Computed values

NbIr in P4/mmm, -2.4% biaxial strain in the (100) plane | vdW-DF3-opt2 (remark: doubtful) | elastic strain energy: 31.44 meV/atom
Ba5LiZn4 in P4/mmm | DFT (PBEsol) | cell volume per atom: 33.3 Å3/atom
Pb2LiCuS2F2 in P-4m2, #115 | DFT (PBEsol) (remark: doubtful) | directionally averaged hole effective mass (harmonic mean): 1.201 m_e
Pt5PbGe in P4/mmm | DFT (PBEsol) | electronic density of states near the Fermi level (within about 0.2 eV): 0.145 states/eV per atom | shear modulus (VRH average): 64.22 GPa | aggregate Young's modulus Y (VRH): 174.4 GPa | c11: 275.8 GPa | c12: 191.0 GPa | c13: 157.7 GPa
TaNi7 in Fm-3m, #225 | EAM (force field) | bulk elastic modulus: 197 GPa
Ga2Al2NP3 in P3m1, #156 | DFT (r2SCAN) | c33: 229.0 GPa | c44: 48.37 GPa | Poisson's ratio (Voigt–Reuss–Hill average): 0.272 | empirical Vickers hardness estimate: 8.299 GPa | vL (polycrystal): 7.068 km/s | vt (polycrystal): 3.955 km/s
HoY2O4I in P4/mmm, #123 | MACE-MPA-0 (machine-learned potential) | formation energy: -3.29 eV per atom
Ti5VAlC3 in R3m, #160, +0.5% uniaxial strain along [0001] | DFT (r2SCAN) | electronic density of states near the Fermi level (within about 0.2 eV): 0.507 states/eV per atom | spin polarisation near the Fermi level: 46.82 % | largest on-site spin moment: 1.321 μ_B
Pt4Au2Ag3 in C2/m, #12 | DFT (r2SCAN) | density ρ: 16.94 g/cm³ | average nearest-neighbor distance ⟨dNN⟩: 2.803 Å | cell parameter a: 9.141 Å | cell length b: 3.977 Å | c lattice constant: 8.578 Å | lattice angle β of the conventional cell: 109.7 deg
Al6BAs7 in R3m, #160 | DFT (PBEsol) | cell volume per atom: 21.6 Å3/atom
Li3GdSb2 in P-3m1 | PET-OMat-S (machine-learned potential) | shear modulus (VRH average): 32.01 GPa | aggregate Young's modulus Y (VRH): 76.50 GPa | c11: 91.88 GPa | c12: 17.32 GPa | c13: 17.89 GPa | c33: 86.28 GPa
SrY2S3 in P-3m1, #164, P-3m1 order with 33% unlike pairs | HSEsol | electronic density of states near the Fermi level (within about 0.4 eV): 0.283 states/eV per atom
Ti3NbMn4 in Fmmm, #69 | r²SCAN+rVV10 | electronic density of states near the Fermi level (within about 0.4 eV): 1.056 states/eV per atom
Rh3Zn2As in P-3m1, #164 | PET-OMAD-S (machine-learned potential) | formation energy: -0.43 eV per atom
HSbTe2 in C2/m, #12 | SCAN+rVV10 | cell volume per atom: 28.4 Å3/atom
Cu9AuSn2 in P4/mmm, on the lattice of Pd9AuSn2 | PET-OMat-S (machine-learned potential) | shear modulus (VRH average): 14.75 GPa | aggregate Young's modulus Y (VRH): 39.68 GPa | c11: 66.44 GPa | c12: 38.33 GPa | c13: 34.01 GPa | c33: 46.85 GPa
TiIrCoRu in F-43m, #216 | DFT-LDA | electronic density of states near the Fermi level (within about 0.2 eV): 2.127 states/eV per atom | Fermi-surface average of vF: 1.532 10⁵ m/s | spin polarisation near the Fermi level: -30.33 % | largest on-site spin moment: 1.150 μ_B
HI3 in P2_1/m, #11, at 3 GPa | HSE06+D3 | maximum distance from I to its first-shell neighbors: 2.884 Å | ΔV/V0: -27.68 %
Sc3Co2Al4 in P-6, #174, spins alternating (0001) planes | DFT (r2SCAN) | electronic density of states near the Fermi level (within about 0.2 eV): 0.437 states/eV per atom | spin polarisation near the Fermi level: -11.08 % | largest on-site spin moment: 0.914 μ_B | ΔE vs. the FM-initialized calculation: -14.70 meV per Co atom
Ti3MoRu3Co in P4mm, +3% biaxial strain in the (100) plane, other dimensions held | DFT (PBEsol) | average nearest-neighbor distance ⟨dNN⟩: 2.653 Å | smallest first-neighbour distance of ruthenium: 2.659 Å | maximum distance from Ru to its first-shell neighbors: 3.299 Å
Fe4Pt4Ni in I4/mmm, at 4 GPa | hybrid DFT (HSE06) | electronic density of states near the Fermi level (within about 0.2 eV): 0.422 states/eV per atom | spin polarisation near the Fermi level: -46.86 % | largest on-site spin moment: 3.451 μ_B
Al3PAsSb in P3m1, #156 | DFT (PBEsol) | directionally averaged hole effective mass (harmonic mean): 0.271 m_e
Co2Ti3Ge4 in C2/m, #12 | PET-OMat-S (machine-learned potential) | min. optical phonon freq. at Γ (imag. as negative): 94.50 1/cm
LaY2B6 in R-3m, #166, +3% biaxial strain in the (0001) plane, other dimensions held | DFT (PBEsol) | electronic density of states near the Fermi level (within about 0.2 eV): 0.434 states/eV per atom | ⟨σ∥⟩ (tension positive): 7.302 GPa